DFT results

Task: estimate the AM05 result for D022 NbPd3 in I4/mmm.
Answer: density of states within about 0.4 eV of the Fermi level 0.517 states/eV per atom

Task: estimate the HISS result for a sheet of YGaI4 in C2/m (2 layers).
Answer: ionization energy 5.90 eV

Q: What does r2SCAN give for PbHgMgSiP₄ in I4̄?
A: The computed band gap is 0.94 eV.

Task: estimate the SevenNet-l3i5 (machine-learned potential) result for the (010) surface of Ca2Fe2Ge2N in C2/m (5.9 Å film).
Answer: surface energy 1.07 J/m2

Q: What does LDA give for the (010) surface of RhNi3Si2 in Pmc21 (6.9 Å film)?
A: The work function is 4.85 eV.

Q: What does HSE06 give for the CoY₃Te (010) surface in P2₁/m (slab thickness = 11.6 Å) (remark: doubtful: it includes the strain energy of another functional's geometry)?
A: The surface energy is 1.01 J/m2.

Task: estimate the WC result for the AlInCu₂Te₄ (100) surface in I4̄2m (slab thickness = 6.1 Å) (remark: doubtful: it includes the strain energy of another functional's geometry).
Answer: surface energy 0.56 J/m2

Task: estimate the PBEsol result for a neutral O vacancy (site 2 of 4) in RbEuS2O8 in C2/c (48-atom cell).
Answer: net spin moment of the cell 26 μB and largest spin moment on one atom 6.233 μB

Task: estimate the HSE06+D3(BJ) result for Mo₃WTaS₁₀ in Cm (remark: doubtful: it includes the strain energy of another functional's geometry).
Answer: energy of formation -1.09 eV/atom

Task: estimate the r2SCAN+D3(BJ) result for Mn₂MgO₈ in P3̄m1.
Answer: energy of formation -1.51 eV/atom

Q: What does r2SCAN give for a Zn-for-In substitution (Zn_{In}) in InZr₂Mg in P4/mmm (1 in every 8 substituted)?
A: The density of states within about 0.4 eV of the Fermi level is 0.782 states/eV per atom.

Q: What does r2SCAN-L give for a Sb-for-Si substitution (Sb_{Si}) (4-fold site) in Cu₄MgCa₂Si₃ in P4̄m2 (1 in every 12 substituted)?
A: The density of states within about 0.4 eV of the Fermi level is 0.390 states/eV per atom.

Q: What does PBEsol give for a Sb-for-Sn substitution (Sb_{Sn}) (site 1 of 2) in Sn₂PbMgTe₄ in P2/m (1 in every 8 substituted)?
A: The computed gap between filled and empty levels is 0.000 eV.

Task: estimate the GW (G₀W₀@PBE) result for a Te-for-Se substitution (Te_{Se}) (site 6 of 6) in AlGa₃Se₃S in P3m1 (1 in every 18 substituted).
Answer: computed widest gap near the Fermi level 1.865 eV and computed gap between filled and empty levels 1.865 eV

Q: What does r2SCAN+D3(BJ)-ATM give for a P-for-O substitution (P_{O}) (next to 1 Mo, 1 Ti and 1 V) in MoTiV₂O₈ in Immm (1 in every 24 substituted)?
A: The density of states within about 0.4 eV of the Fermi level is 0.274 states/eV per atom, the net spin moment of the cell is 11 μB and the largest spin moment on one atom is 1.588 μB.

Task: estimate the PBEsol result for a Sb-for-Se substitution (Sb_{Se}) (site 3 of 3) in ordered ZnSe₀.₃₇₅Te₀.₆₂₅ in P3m1 (1 in every 9 substituted).
Answer: lattice constant a 4.167 Å, lattice constant c 27.64 Å and change in volume per atom 0.677 %

As measured, HfO2 (phase not stated) has an electron affinity of 2.7 eV.
Q: What does WC give for the (001) face of HfO₂ (hafnium(IV) oxide) in C2/m (slab thickness = 8.1 Å)?
A: The electron affinity is 3.67 eV.

Q: What does PBEsol give for a neutral Pd interstitial in La2ZrPd9 in P4/mmm (24-atom cell)?
A: The density of states within about 0.4 eV of the Fermi level is 0.238 states/eV per atom.

Q: What does HSE06 give for the TiHfN (112̄0) surface in P3m1 (slab thickness = 15.5 Å)?
A: The density of states within about 0.2 eV of the Fermi level is 0.490 states/eV per atom.

Task: estimate the PET-OMat-S (machine-learned potential) result for a Mo-for-Zr substitution (Mo_{Zr}) in Al₂NiIr₂MnZr₂ in P4̄m2 (1 in every 8 substituted).
Answer: substitution energy 1.35 eV

Q: What does PBEsol give for the AuRuLa₄ (100) surface in C2/c (slab thickness = 8.3 Å)?
A: The work function is 2.57 eV.

Task: estimate the HSEsol result for Mn₂WSi in Cmmm.
Answer: computed band gap 0.00 eV

Q: What does TM give for a neutral He interstitial in RuAgO4 in C2/c (24-atom cell, from the pure elements) (remark: doubtful: it includes the strain energy of another functional's geometry)?
A: The defect formation energy is 0.74 eV.

Task: estimate the mBEEF result for the SnNiSc (110) surface in F4̄3m (slab thickness = 4.3 Å).
Answer: density of states within about 0.2 eV of the Fermi level 1.042 states/eV per atom